Simulation summary

aluminum chromium fluoride (AlCrF$_{6}$) in Fm-3m
functional: PBE
maximum on-site magnetic moment: 2.36 μB
J$_{s}$: 0.00 T
energetic preference for ferromagnetism over the lowest-lying alternative ordering: -2 meV per magnetic atom

Hf$_{6}$SiAs$_{2}$ in P-6
functional: r2SCAN
mass per unit volume: 12.14 g/cm3
E$_{coh}$ per atom: 6.20 eV/atom
Fermi-level density of states: 0.31 per eV per atom